First-principles data

| crystal | space group | system | method | result |
|---|---|---|---|---|
| LiS | P63/mmc | +4.5% biaxial strain in the (0001) plane | HSE06 hybrid DFT | electron effective mass 0.76 m_e |
| TaMn2B | Cmcm, orthorhombic | - | GGA-PBEsol | atomic volume 10.7 Å3/atom |
| V2Se | P4/nmm, tetragonal | ε_[001] = +1.6%, uniaxial | r2SCAN+D3(BJ) | density of electronic states g(E) within roughly 0.2 eV on either side of the Fermi level 0.771 states/eV per atom; E_strained − E_unstrained 1.084 meV per atom; σ (uniaxial, tension positive) 1.235 GPa |
| L12 Ni3Si | - | under biaxial strain of -1% in the (110) plane | r2SCAN meta-GGA | density of electronic states g(E) within roughly 0.2 eV on either side of the Fermi level 0.538 states/eV per atom; average electron speed at the Fermi level 1.590 10⁵ m/s; E_strained − E_unstrained 3.023 meV per atom; ⟨σ_∥⟩ (tension positive) -4.729 GPa |